Simulation summary

SrAgZn2In [Imm2] / DFT-r2SCAN / R at λ = 450 nm 57 % / R at λ = 550 nm 74 % / R at λ = 633 nm 73 % / R at λ = 650 nm 73 %
Ni5SbAs [P4/mmm] / DFT-r2SCAN / R at λ = 450 nm 43 % / R at λ = 550 nm 54 % / R at λ = 633 nm 55 % / R at λ = 650 nm 55 %
Ba4Pt3 [I-43d] / DFT-r2SCAN / R at λ = 450 nm 31 % / R at λ = 550 nm 34 % / R at λ = 633 nm 26 % / R at λ = 650 nm 34 %
Ca3Al3P [P2_1/m] / DFT-r2SCAN / R at λ = 450 nm 51 % / R at λ = 550 nm 56 % / R at λ = 633 nm 50 % / R at λ = 650 nm 49 %
La4Bi2N2Se [C2/m] / r2SCAN+rVV10 / R at λ = 450 nm 34 % / R at λ = 550 nm 31 % / R at λ = 633 nm 29 % / R at λ = 650 nm 28 %
La3Si5 [P-62c] / DFT-r2SCAN / R at λ = 450 nm 51 % / R at λ = 550 nm 49 % / R at λ = 633 nm 52 % / R at λ = 650 nm 52 %
Zr6CN5 [C2/m] / DFT-r2SCAN / R at λ = 450 nm 34 % / R at λ = 550 nm 87 % / R at λ = 633 nm 92 % / R at λ = 650 nm 92 %
YGa5 [Cmmm] / DFT-r2SCAN / R at λ = 450 nm 75 % / R at λ = 550 nm 77 % / R at λ = 633 nm 78 % / R at λ = 650 nm 78 %